Computed values

In5GaP6 (P31m) | AK13 | electron band mass: 0.16 mₑ